HSE06 gives neutral antisite N on the As sublattice (NAs) (next to 3 Ga and 1 In) in InGa$_{5}$N$_{4}$As$_{2}$ in Cm, No. 8 (36-atom supercell, referenced to the pure elements) (remark: doubtful: it includes the strain energy of another functional's geometry) a formation enthalpy of -0.5 eV. r2SCAN+D4 predicts that a (11$\bar{2}$0)-oriented surface of HgBi$_{2}$ in P$\bar{3}$m1, No. 164 (9.0 Å thick film) has an IP of 4.3 eV.